Relaxed structures from a DFT study of NH adsorbed on Al/Ni-terminated NiAl(110) precovered with 5.3 Al(CH3) per nm²

They can include metastable forms and reference structures, such as a clean host or a free molecule. Learned potentials proposed many of the starting structures, and made any amorphous part.

A slab (Al37C5H16NNi32), relaxed in rev-vdW-DF2 with the first 32 atoms held:
91
Lattice="9.9787 0 0 -3.3262 9.408 0 0 0 25" pbc="T T F"
Ni 0 0 6
Al 2.495 0 6
Ni 4.989 0 6
Al 7.484 0 6
Al -0.832 2.352 6
Ni 1.663 2.352 6
Al 4.158 2.352 6
Ni 6.652 2.352 6
Ni -1.663 4.704 6
Al 0.832 4.704 6
Ni 3.326 4.704 6
Al 5.821 4.704 6
Al -2.495 7.056 6
Ni 0 7.056 6
Al 2.495 7.056 6
Ni 4.989 7.056 6
Al 0.832 1.176 8.037
Ni 3.326 1.176 8.037
Al 5.821 1.176 8.037
Ni 8.316 1.176 8.037
Ni 0 3.528 8.037
Al 2.495 3.528 8.037
Ni 4.989 3.528 8.037
Al 7.484 3.528 8.037
Al -0.832 5.88 8.037
Ni 1.663 5.88 8.037
Al 4.158 5.88 8.037
Ni 6.653 5.88 8.037
Ni -1.663 8.232 8.037
Al 0.832 8.232 8.037
Ni 3.326 8.232 8.037
Al 5.821 8.232 8.037
Al 7.496 0.009 10.045
Al 4.146 2.308 10.028
Al -0.833 2.362 10.017
Ni 3.291 4.712 10.022
Al 5.837 4.72 9.986
Ni 4.982 7.058 10.034
Al 2.512 0.014 10.132
Ni 1.664 2.349 10.054
Ni 6.647 2.362 10.137
Al 0.823 4.723 10.072
Ni 8.309 4.699 10.062
Al 2.465 7.029 10.059
Al -2.489 7.069 10.076
Ni -0.012 7.073 10.109
Ni -3.273 9.396 10.063
Ni 1.675 9.402 10.094
Ni 4.911 3.611 11.811
Ni 8.438 1.189 11.897
Ni -0.054 3.511 12.013
Ni 6.63 5.805 11.991
Ni 3.342 8.158 11.974
Al 2.498 3.525 12.098
Al -0.868 5.863 12.097
Al 4.204 5.854 12.139
Al 5.755 8.247 12.122
Al 0.821 8.256 12.118
Al 5.966 1.069 12.244
Al 0.854 1.232 12.168
Ni 3.495 1.311 12.235
Ni -1.755 8.232 12.236
Ni 1.663 5.843 12.251
Al 7.411 3.466 12.421
N 6.555 2.225 13.735
Al 2.589 0.045 14.031
Al 4.721 2.731 14.008
Al 0.656 4.554 13.997
Al 7.342 6.848 13.973
Al 2.563 7.218 13.986
H 7.134 1.838 14.494
C 4.257 3.353 15.816
C 0.444 4.28 15.936
H 4.637 4.381 15.943
C 7.068 6.58 15.903
C 2.777 7.451 15.929
C 2.55 0.067 16.006
H 3.176 3.369 16.018
H 6.696 5.562 16.095
H 0.661 3.232 16.195
H -0.598 4.485 16.233
H 3.264 8.414 16.151
H 3.407 6.649 16.348
H 6.319 7.291 16.29
H 1.52 0.212 16.37
H 3.174 0.868 16.425
H -0.416 8.518 16.415
H 1.103 4.924 16.537
H -1.987 6.722 16.483
H 1.812 7.429 16.458
H 4.738 2.731 16.59

A slab (Al37C5H16NNi32), relaxed in rev-vdW-DF2 with the first 32 atoms held:
91
Lattice="9.9787 0 0 -3.3262 9.408 0 0 0 25" pbc="T T F"
Ni 0 0 6
Al 2.495 0 6
Ni 4.989 0 6
Al 7.484 0 6
Al -0.832 2.352 6
Ni 1.663 2.352 6
Al 4.158 2.352 6
Ni 6.652 2.352 6
Ni -1.663 4.704 6
Al 0.832 4.704 6
Ni 3.326 4.704 6
Al 5.821 4.704 6
Al -2.495 7.056 6
Ni 0 7.056 6
Al 2.495 7.056 6
Ni 4.989 7.056 6
Al 0.832 1.176 8.037
Ni 3.326 1.176 8.037
Al 5.821 1.176 8.037
Ni 8.316 1.176 8.037
Ni 0 3.528 8.037
Al 2.495 3.528 8.037
Ni 4.989 3.528 8.037
Al 7.484 3.528 8.037
Al -0.832 5.88 8.037
Ni 1.663 5.88 8.037
Al 4.158 5.88 8.037
Ni 6.653 5.88 8.037
Ni -1.663 8.232 8.037
Al 0.832 8.232 8.037
Ni 3.326 8.232 8.037
Al 5.821 8.232 8.037
Al 7.476 0 10.027
Al 4.149 2.332 9.994
Ni 1.655 2.353 10.028
Al 5.819 4.706 10.045
Al -0.847 9.383 10.031
Ni 1.663 9.374 10.033
Ni 9.96 0.032 10.05
Al -0.836 2.393 10.066
Ni 6.654 2.379 10.087
Al 0.833 4.693 10.13
Ni 3.331 4.71 10.13
Ni 8.292 4.717 10.142
Ni 0.022 7.037 10.052
Al 2.503 7.024 10.07
Ni 5.007 7.031 10.116
Al -2.469 7.104 10.059
Ni 3.323 1.144 11.946
Ni 8.197 1.232 11.996
Ni 4.835 3.27 12.009
Ni 3.385 8.214 12.007
Al 0.787 1.229 12.059
Al -0.741 5.917 12.101
Ni 6.812 6.177 12.127
Al 0.878 8.198 12.09
Al 5.781 1.073 12.2
Al 2.439 3.443 12.158
Al 7.302 3.631 12.2
Al 4.34 5.767 12.194
Ni -1.626 8.346 12.219
Al 5.786 8.373 12.163
Ni -0.202 3.507 12.286
Ni 1.886 5.856 12.268
N 5.823 4.694 13.056
Al 2.664 0.296 13.978
Al 8.994 2.104 14.008
Al 2.673 7.237 14.006
H 5.78 4.647 14.081
Al 0.786 4.742 14.061
Al -2.323 7.166 14.078
C 2.835 0.653 15.911
C 8.884 1.671 15.927
C 2.942 7.569 15.93
H 8.586 0.618 16.049
C 0.742 4.749 16.043
C 7.328 6.774 15.98
H 2.678 1.727 16.101
H 6.946 5.749 16.117
H 3.61 8.433 16.067
H 3.85 0.402 16.26
H -0.133 1.818 16.441
H 8.131 2.292 16.439
H 1.574 4.149 16.448
H -0.194 4.325 16.433
H 0.847 5.766 16.448
H 3.397 6.699 16.43
H 6.58 7.469 16.396
H 1.996 7.792 16.448
H 2.114 0.089 16.52
H -1.732 6.868 16.579

A slab (Al37C5H16NNi32), relaxed in rev-vdW-DF2 with the first 32 atoms held:
91
Lattice="9.9787 0 0 -3.3262 9.408 0 0 0 25" pbc="T T F"
Ni 0 0 6
Al 2.495 0 6
Ni 4.989 0 6
Al 7.484 0 6
Al -0.832 2.352 6
Ni 1.663 2.352 6
Al 4.158 2.352 6
Ni 6.652 2.352 6
Ni -1.663 4.704 6
Al 0.832 4.704 6
Ni 3.326 4.704 6
Al 5.821 4.704 6
Al -2.495 7.056 6
Ni 0 7.056 6
Al 2.495 7.056 6
Ni 4.989 7.056 6
Al 0.832 1.176 8.037
Ni 3.326 1.176 8.037
Al 5.821 1.176 8.037
Ni 8.316 1.176 8.037
Ni 0 3.528 8.037
Al 2.495 3.528 8.037
Ni 4.989 3.528 8.037
Al 7.484 3.528 8.037
Al -0.832 5.88 8.037
Ni 1.663 5.88 8.037
Al 4.158 5.88 8.037
Ni 6.653 5.88 8.037
Ni -1.663 8.232 8.037
Al 0.832 8.232 8.037
Ni 3.326 8.232 8.037
Al 5.821 8.232 8.037
Ni -0.007 0.019 10.041
Al 7.485 0 10.028
Al 4.157 2.345 10.036
Ni 1.659 2.363 10.046
Al 5.822 4.704 10.043
Al -2.492 7.064 10.037
Al -0.831 9.407 9.983
Ni 1.671 9.389 10.038
Al -0.826 2.379 10.072
Ni 6.649 2.388 10.12
Al 0.832 4.703 10.12
Ni 0.004 7.041 10.051
Al 2.49 7.03 10.071
Ni 4.995 7.02 10.121
Ni 3.35 4.711 10.154
Ni 8.294 4.699 10.158
Ni 3.292 1.1 11.959
Ni 8.252 1.207 12.009
Ni 3.393 8.2 12.007
Ni -1.628 8.307 11.963
Al 0.831 1.181 12.12
Al 2.384 3.502 12.109
Al -0.714 5.902 12.126
Al 0.832 8.229 12.113
Al 5.843 1.048 12.16
Ni 4.797 3.215 12.192
Al 7.299 3.633 12.204
Al 4.341 5.777 12.207
Ni 6.848 6.19 12.19
Al 5.8 8.36 12.161
Ni -0.207 3.476 12.285
Ni 1.869 5.933 12.283
N 5.818 4.706 13.079
Al 3.807 1.987 13.993
Al 8.95 2.143 14.023
Al 2.671 7.283 14.021
Al -2.156 7.422 13.994
Al 0.858 4.685 14.057
H 5.82 4.705 14.104
C 8.786 1.763 15.949
C 2.787 7.706 15.942
C 3.804 1.914 15.958
C 0.915 4.638 16.04
C -2.167 7.476 15.96
H 8.099 0.918 16.111
H 3.168 8.731 16.072
H 2.955 1.315 16.327
H 4.73 1.449 16.334
H -2.901 8.212 16.326
H -0.218 1.492 16.387
H 3.722 2.918 16.401
H 0.921 3.604 16.414
H 1.805 5.144 16.439
H 7.548 6.495 16.39
H 1.804 7.643 16.434
H -1.178 7.759 16.355
H 8.404 2.63 16.51
H 0.031 5.138 16.468
H 3.47 7.025 16.473

A slab (Al37C5H16NNi32), relaxed in rev-vdW-DF2 with the first 32 atoms held:
91
Lattice="9.9787 0 0 -3.3262 9.408 0 0 0 25" pbc="T T F"
Ni 0 0 6
Al 2.495 0 6
Ni 4.989 0 6
Al 7.484 0 6
Al -0.832 2.352 6
Ni 1.663 2.352 6
Al 4.158 2.352 6
Ni 6.652 2.352 6
Ni -1.663 4.704 6
Al 0.832 4.704 6
Ni 3.326 4.704 6
Al 5.821 4.704 6
Al -2.495 7.056 6
Ni 0 7.056 6
Al 2.495 7.056 6
Ni 4.989 7.056 6
Al 0.832 1.176 8.037
Ni 3.326 1.176 8.037
Al 5.821 1.176 8.037
Ni 8.316 1.176 8.037
Ni 0 3.528 8.037
Al 2.495 3.528 8.037
Ni 4.989 3.528 8.037
Al 7.484 3.528 8.037
Al -0.832 5.88 8.037
Ni 1.663 5.88 8.037
Al 4.158 5.88 8.037
Ni 6.653 5.88 8.037
Ni -1.663 8.232 8.037
Al 0.832 8.232 8.037
Ni 3.326 8.232 8.037
Al 5.821 8.232 8.037
Ni 1.672 2.364 10.05
Al 0.843 4.743 10.04
Al 2.475 7.036 10.041
Ni 4.996 7.035 10.037
Al 7.484 7.049 10.03
Al 4.17 9.406 10.043
Ni 0.002 0.002 10.095
Al 2.516 0.032 10.075
Ni 5.019 0.021 10.097
Al 4.17 2.341 10.108
Ni 6.636 2.346 10.1
Al 9.142 2.339 10.055
Ni 3.338 4.691 10.071
Al 5.822 4.668 10.05
Ni 8.314 4.673 10.068
Ni -0.008 7.071 10.074
Ni 8.423 1.054 12.008
Ni 0.041 3.578 11.961
Ni 6.669 5.832 11.986
Ni -1.695 8.239 11.998
Ni 3.356 8.18 11.965
Al 0.839 1.231 12.139
Al 2.488 3.526 12.063
Ni 4.941 3.625 12.138
Al -0.887 5.912 12.146
Al 4.149 5.9 12.067
Al 0.844 8.225 12.085
Al 7.582 3.48 12.22
Ni 1.633 5.885 12.212
Al 5.835 8.155 12.195
Al 5.869 1.101 12.252
Ni 3.369 1.158 12.264
N 7.209 1.951 13.309
Al 0.765 4.545 13.979
Al 5.884 4.926 13.971
Al 2.59 7.186 13.971
Al -0.893 9.201 13.986
Al 4.071 2.48 14.069
H 7.487 1.766 14.279
C 0.543 4.344 15.926
C 6.328 5.167 15.875
C 2.717 7.438 15.923
C -1.144 8.859 15.909
C 4.068 2.479 16.048
H 7.113 5.934 15.961
H -1.483 7.822 16.059
H 0.073 3.377 16.168
H 3.237 8.379 16.163
H 1.409 0.117 16.326
H 6.708 4.236 16.324
H -0.107 5.142 16.323
H 4.889 1.849 16.43
H 3.126 2.064 16.436
H 3.277 6.616 16.395
H 1.72 7.468 16.39
H 4.197 3.485 16.471
H 1.504 4.4 16.461
H 5.465 5.5 16.472
H -0.222 9.008 16.491

A slab (Al37C5H16NNi32), relaxed in rev-vdW-DF2 with the first 32 atoms held:
91
Lattice="9.9787 0 0 -3.3262 9.408 0 0 0 25" pbc="T T F"
Ni 0 0 6
Al 2.495 0 6
Ni 4.989 0 6
Al 7.484 0 6
Al -0.832 2.352 6
Ni 1.663 2.352 6
Al 4.158 2.352 6
Ni 6.652 2.352 6
Ni -1.663 4.704 6
Al 0.832 4.704 6
Ni 3.326 4.704 6
Al 5.821 4.704 6
Al -2.495 7.056 6
Ni 0 7.056 6
Al 2.495 7.056 6
Ni 4.989 7.056 6
Al 0.832 1.176 8.037
Ni 3.326 1.176 8.037
Al 5.821 1.176 8.037
Ni 8.316 1.176 8.037
Ni 0 3.528 8.037
Al 2.495 3.528 8.037
Ni 4.989 3.528 8.037
Al 7.484 3.528 8.037
Al -0.832 5.88 8.037
Ni 1.663 5.88 8.037
Al 4.158 5.88 8.037
Ni 6.653 5.88 8.037
Ni -1.663 8.232 8.037
Al 0.832 8.232 8.037
Ni 3.326 8.232 8.037
Al 5.821 8.232 8.037
Al 4.149 2.34 10.047
Ni 6.651 2.374 10.046
Ni 3.321 4.708 10.046
Al 2.496 7.047 10.016
Al -0.817 9.398 10.044
Al 7.504 0.041 10.054
Ni 1.654 2.339 10.088
Al 9.146 2.347 10.104
Ni -1.661 4.697 10.06
Al 0.818 4.672 10.061
Al 5.829 4.739 10.052
Al 7.48 7.042 10.084
Ni 0.01 7.066 10.104
Ni 4.976 7.075 10.07
Ni -3.306 9.404 10.076
Ni 1.669 9.377 10.078
Ni 3.269 1.198 12.031
Ni 4.994 3.565 11.979
Ni 1.673 5.864 11.981
Ni 3.314 8.258 11.963
Al 0.804 1.17 12.126
Al 5.772 1.244 12.1
Al 2.577 3.513 12.143
Al 7.507 3.506 12.076
Al -0.846 5.843 12.078
Al 4.093 5.924 12.141
Al 5.817 8.217 12.088
Ni -1.705 8.261 12.097
Ni 0.108 3.513 12.243
Ni 6.595 5.841 12.238
Ni 8.272 1.118 12.259
Al 0.958 8.133 12.257
N -0.307 9.064 13.227
Al 5.721 4.479 13.992
Al 0.926 4.913 13.985
Al -2.471 7.076 14.004
Al 4.019 9.189 13.982
Al 9.074 2.405 14.075
H -0.407 9.237 14.228
C 5.506 4.282 15.94
C 1.261 5.205 15.903
C -2.183 7.508 15.906
C 3.795 8.801 15.898
H 1.957 6.048 16.033
H 3.397 7.783 16.024
C 9.026 2.436 16.054
H -2.544 8.527 16.124
H 4.982 3.342 16.175
H -1.113 7.47 16.165
H 4.908 5.113 16.348
H 6.41 0.092 16.368
H -0.921 3.465 16.443
H 1.714 4.314 16.367
H -0.077 1.905 16.464
H 8.124 1.951 16.453
H 6.474 4.273 16.466
H 0.341 5.44 16.461
H 4.745 8.867 16.451
H 7.263 6.814 16.575

A slab (Al37C5H15Ni32), relaxed in rev-vdW-DF2 with the first 32 atoms held:
89
Lattice="9.9787 0 0 -3.3262 9.408 0 0 0 25" pbc="T T F"
Ni 0 0 6
Al 2.495 0 6
Ni 4.989 0 6
Al 7.484 0 6
Al -0.832 2.352 6
Ni 1.663 2.352 6
Al 4.158 2.352 6
Ni 6.652 2.352 6
Ni -1.663 4.704 6
Al 0.832 4.704 6
Ni 3.326 4.704 6
Al 5.821 4.704 6
Al -2.495 7.056 6
Ni 0 7.056 6
Al 2.495 7.056 6
Ni 4.989 7.056 6
Al 0.832 1.176 8.037
Ni 3.326 1.176 8.037
Al 5.821 1.176 8.037
Ni 8.316 1.176 8.037
Ni 0 3.528 8.037
Al 2.495 3.528 8.037
Ni 4.989 3.528 8.037
Al 7.484 3.528 8.037
Al -0.832 5.88 8.037
Ni 1.663 5.88 8.037
Al 4.158 5.88 8.037
Ni 6.653 5.88 8.037
Ni -1.663 8.232 8.037
Al 0.832 8.232 8.037
Ni 3.326 8.232 8.037
Al 5.821 8.232 8.037
Al 7.474 0.005 10.019
Al 4.162 2.35 10.036
Ni 6.662 2.355 10.045
Al 5.817 4.705 10.044
Ni 4.99 7.062 10.048
Ni 1.653 9.394 10.049
Ni 9.968 0.015 10.063
Al -0.823 2.388 10.073
Ni 1.664 2.352 10.065
Ni -1.656 4.726 10.068
Al 0.836 4.693 10.126
Ni 3.308 4.7 10.086
Ni 0.004 7.037 10.065
Al 2.486 7.027 10.072
Al -2.484 7.089 10.068
Al -0.848 9.384 10.066
Ni 3.353 1.171 11.996
Ni 8.239 1.198 11.984
Ni 4.987 3.498 11.964
Ni 6.647 5.915 12.002
Ni 3.331 8.263 11.982
Al 0.825 1.174 12.075
Al 7.42 3.585 12.139
Al -0.812 5.878 12.095
Al 4.239 5.851 12.136
Al 0.833 8.217 12.083
Al 5.753 8.29 12.139
Al 5.798 1.169 12.194
Al 2.53 3.47 12.171
Ni -0.051 3.479 12.263
Ni 1.779 5.87 12.256
Ni -1.704 8.243 12.251
Al 2.618 0.149 13.984
Al 9.026 2.115 13.987
Al 7.38 6.9 13.999
Al 2.634 7.267 13.983
Al 0.788 4.739 14.08
C 2.785 0.371 15.933
C 8.809 1.714 15.901
C 7.149 6.724 15.945
C 2.935 7.603 15.898
H 8.608 0.639 16.032
H 3.65 8.431 16.019
C 0.72 4.77 16.056
H 3.695 0.939 16.179
H 6.441 5.913 16.176
H 1.922 0.918 16.344
H 7.949 2.266 16.316
H -0.244 4.399 16.435
H 3.345 6.717 16.406
H 6.752 7.657 16.377
H 2.005 7.889 16.414
H -0.284 1.973 16.497
H 1.513 4.126 16.472
H 0.875 5.783 16.456
H -1.878 6.501 16.452
H -0.492 8.807 16.45
